Calculated properties

We ran PBEsol ΔSCF on r2SCAN+rVV10 geometries on a surface O atom (bonded to H and 3 Cu; donating an H bond to O; 0.4 Å below the adsorbate-free surface's top heavy atom) beside reacted 2,2,6,6-tetramethyl-3,5-heptanedione (enol) (split into C11H19O2 (on Cu) and H (on O)) on bare Cu2O (111) substrate (coverage 0.81 × 10¹⁴ cm⁻²) (remark: its lab check passed, but had no case like this; another termination may be more stable; the surface is metastable, as it has a lower form; includes a rearrangement of the slab; other products may be lower) and found that its binding energy E_b of the oxygen 1s level with respect to the vacuum level of the surface without adsorbates (calibrated to one measured line) is 537.76 eV and its ΔBE(O 1s) vs. the substrate peak is 1.75 eV.

When a Si vacancy with added H near the interface of SiO2 on 4H-SiC(11-20) (Δz = 2.3 Å into 4H-SiC from interface 1) is calculated with HISS (remark: one site in one model; not checked against measurements), the binding energy of H relative to a free H atom (positive if bound), charge state -2 before and after binding is 4.38 eV, the binding energy of H relative to a free H atom (positive if bound), charge state -3 before and after binding is 4.43 eV and the energy cost of removing the bound H as a free atom with E_F at the conduction band edge of 4H-SiC is 4.43 eV.

When Cd on Si's site in NbSi2 in P6222 (rich limits set by the pure elements or spontaneous vacancies, ignoring other compounds) is calculated with r2SCAN (remark: not checked against measurements), the Cd impurity formation energy in the Nb-rich limit, referenced to bulk Cd is 1.37 eV and the Cd impurity formation energy in the Si-rich limit, referenced to bulk Cd is 2.18 eV.

When gaseous SnBrI2 (name: bromodiiodotin) is calculated with G0W0@ωB97X-D3(BJ)//ωB97X-D3(BJ) (remark: not checked against measurements), the negative of the energy of occupied level 13 relative to vacuum, counted from the highest, degenerate levels grouped is 12.4 eV, the negative of the energy of occupied level 14 relative to vacuum, counted from the highest, degenerate levels grouped is 15.5 eV, the negative of the energy of occupied level 15 relative to vacuum, counted from the highest, degenerate levels grouped is 16.0 eV, the negative of the energy of occupied level 16 relative to vacuum, counted from the highest, degenerate levels grouped is 21.3 eV, the negative of the energy of occupied level 17 relative to vacuum, counted from the highest, degenerate levels grouped is 21.7 eV and the negative of the energy of occupied level 18 relative to vacuum, counted from the highest, degenerate levels grouped is 24.0 eV.